1. GaNbO4 [C2/m, No. 12]: DFT (PBE) formation energy -2.32 eV per atom
2. BaCu4Ge4 [I4/m], no spin: r2SCAN meta-GGA formation energy -0.11 eV per atom
3. ThZrO4 [P4/mmm, No. 123]: r2SCAN meta-GGA formation energy -3.84 eV per atom
4. LuCrF6 [Imma, No. 74]: r2SCAN+U formation energy -3.67 eV per atom
5. Rb3BiF6 [I4/m, No. 87]: r2SCAN meta-GGA formation energy -2.81 eV per atom
6. Ag5AsSe4I2 [Amm2, No. 38]: r2SCAN+rVV10 formation energy -0.14 eV per atom
7. Li5N2H2(NH2) [P1, No. 1]: DFT (PBE) formation energy -0.47 eV per atom
8. NaCaScF6 [P-6, No. 174]: r2SCAN meta-GGA formation energy -3.96 eV per atom
9. CuFeF4 [I4/mcm, No. 140]: r2SCAN meta-GGA formation energy -2.09 eV per atom
10. TaO2Cl2 [Cmmm, No. 65]: r2SCAN+rVV10 formation energy -2.17 eV per atom
11. Zr2TaC3 [P-3m1, No. 164]: DFT (PBE) formation energy -0.80 eV per atom
12. IrAlSi [P21/m, No. 11]: r2SCAN meta-GGA formation energy -0.60 eV per atom
13. CsLuHf2O6 [P-1, No. 2]: r2SCAN+rVV10 formation energy -3.52 eV per atom
14. Ni3BeSi4 [R3m, No. 160]: r2SCAN meta-GGA formation energy -0.34 eV per atom
15. TiH [P-3m1, No. 164]: r2SCAN meta-GGA formation energy -0.36 eV per atom
16. Na3Mn2NiP3 [Pmmn, No. 59]: r2SCAN meta-GGA formation energy -0.61 eV per atom
17. Zr4SiTe2 [I4/mcm, No. 140]: DFT (PBE) formation energy -0.85 eV per atom
18. Fr2InBr5 [P4/mmm, No. 123]: r2SCAN+rVV10 formation energy -1.54 eV per atom
19. Sr2MgPt3 [R-3m, No. 166]: DFT (PBE) formation energy -0.80 eV per atom
20. SrPbF6 [P42/mcm]: r2SCAN meta-GGA formation energy -2.93 eV per atom
21. Ta3Os [Pm-3n, No. 223]: r2SCAN meta-GGA formation energy -0.37 eV per atom
22. Hf2NbO6Br [P1, No. 1]: r2SCAN+rVV10 formation energy -3.18 eV per atom
23. WNi2Zn [Fm-3m, No. 225]: r2SCAN meta-GGA formation energy 0.05 eV per atom
24. Ca2Eu2Bi2O [I4/mmm, No. 139]: r2SCAN+rVV10 formation energy -1.77 eV per atom